{"compound": "hexagonal GeMnTa", "space_group": "P-62m", "method": "r2SCAN", "formation energy E_f of the most favorable swap defect between two different elements [eV]": 1.10}
{"compound": "monoclinic CsCuHfTe3", "space_group": "P2_1/m", "method": "r²SCAN+rVV10", "remark": "another defect is cheaper", "formation energy E_f of the most favorable swap defect between two different elements [eV]": 1.74}
{"compound": "cubic InNTi3", "space_group": "Pm-3m", "method": "r2SCAN", "formation energy E_f of the most favorable swap defect between two different elements [eV]": 3.27}
{"compound": "cubic AlCo2Sn", "space_group": "Fm-3m", "method": "r2SCAN", "formation energy E_f of the most favorable swap defect between two different elements [eV]": 0.33}
{"compound": "tetragonal AlFe2Mn", "space_group": "I4/mmm", "method": "r2SCAN", "formation energy E_f of the most favorable swap defect between two different elements [eV]": 0.11}
{"compound": "Pd5SnSi", "space_group": "P4/mmm", "method": "r2SCAN", "formation energy E_f of the most favorable swap defect between two different elements [eV]": 2.05}
{"compound": "tetragonal GeTh2", "space_group": "I4/mcm", "method": "r2SCAN", "formation energy E_f of the most favorable swap defect between two different elements [eV]": 3.41}
{"compound": "tetragonal Mg3Te4Zn", "space_group": "I-42m", "system": "elements: metals", "method": "r²SCAN+rVV10", "formation energy E_f of the most favorable swap defect between two different elements [eV]": -0.01}
{"compound": "rhombohedral AgAl3Y2", "space_group": "R-3m", "system": "elements: metals", "method": "r2SCAN", "formation energy E_f of the most favorable swap defect between two different elements [eV]": 0.18}
{"compound": "tetragonal CoGe2MnPr", "space_group": "I-4m2", "method": "r2SCAN", "formation energy E_f of the most favorable swap defect between two different elements [eV]": 0.43}
{"compound": "monoclinic Bi3Pt2Sb", "space_group": "P2_1", "method": "r2SCAN", "formation energy E_f of the most favorable swap defect between two different elements [eV]": -0.01}
{"compound": "dolomite-type B2MgO6Sn", "method": "r²SCAN+U", "formation energy E_f of the most favorable swap defect between two different elements [eV]": 1.79}
{"compound": "tetragonal Cu2MgPbSe4", "space_group": "I-4", "method": "r2SCAN", "formation energy E_f of the most favorable swap defect between two different elements [eV]": -0.04}
{"compound": "rhombohedral AlCo2Fe2", "space_group": "R-3m", "system": "elements: metals", "method": "r2SCAN", "formation energy E_f of the most favorable swap defect between two different elements [eV]": -0.10}
{"compound": "monoclinic GaMn", "space_group": "P2_1", "method": "r2SCAN", "formation energy E_f of the most favorable swap defect between two different elements [eV]": 0.53}
{"compound": "BaYCuTe3", "space_group": "Cmcm", "method": "r2SCAN", "remark": "another defect is cheaper", "formation energy E_f of the most favorable swap defect between two different elements [eV]": 2.01}